Simulation summary

dehydrated amorphous SiO2 with strained, exposed Si sites and 1.4 free OH/nm², C atom (bonded to H, 2 C and Mo; one of 12 alike) of intact adsorbed Mo(C6H6)2, surface concentration Γ = 0.69 nm⁻² by HSE06 ΔSCF on r2SCAN+rVV10 geometries (remark: not checked against measurements; one small patch, and a learned potential made the glass; the surface is metastable, as it has a lower form) -> core-level C 1s binding-energy shift (relative to C bonded to H, 2 C and Mo in gaseous Mo(C6H6)2) 1.23 eV
hydroxylated monoclinic HfO2(-111), with 2.3 terminal OH and 2.3 bridging OH per nm², C atom (in C2H7HfNO; bonded to 3 H and N; one of 2 alike) of the adsorbed product of the step (O)2Hf(NMe2)2* + H2O → (O)2Hf(NMe2)(OH)* + HNMe2 (earlier: Hf(NMe2)4 binds at O-H and loses NMe2 as HNMe2, then the grafted group loses NMe2 as HNMe2 to another O-H), coverage 0.76 per nm² by PBEsol ΔSCF on r2SCAN+rVV10 geometries (remark: not checked against measurements; the product may have lower forms) -> core-level C 1s binding-energy shift (relative to C bonded to 3 H and N in gaseous Hf(NMe2)4, a mean over 8 such atoms) -0.43 eV